SnGe7 (space group R3m), +3% biaxial strain in the (0001) plane by MACE-MPA-0 (machine-learned potential) -> strain-induced change in total energy 17.46 meV per atom, mean in-plane normal stress in the tension-positive convention 3.498 GPa
W<sub>3</sub>Re intermetallic (space group Immm), -0.8% axial strain in the [010] direction by EAM (force field) -> strain-induced change in total energy 1.322 meV per atom, tension-positive uniaxial stress -3.613 GPa
TiWO<sub>5</sub> (titanium tungsten oxide) (space group Amm2), +6.75% [100]/[010] shear strain by PET-MAD-S 1.6 (machine-learned potential) -> strain-induced change in total energy 12.19 meV per atom, shearing stress 4.520 GPa
Ba4PbTi5O15 (space group P4/mmm), -0.5% uniaxial strain along [110] by r²SCAN -> strain-induced change in total energy 0.345 meV per atom, tension-positive uniaxial stress -1.484 GPa